hybrid DFT (HSE06) predicts that Cu2HgGeSe2Te2 (Fmm2, no. 42) (+1.6% biaxial strain parallel to (010), zero out-of-plane strain) has an energy relative to the unstrained cell of 4.871 meV/atom and a mean in-plane stress, positive in tension of 1.797 GPa.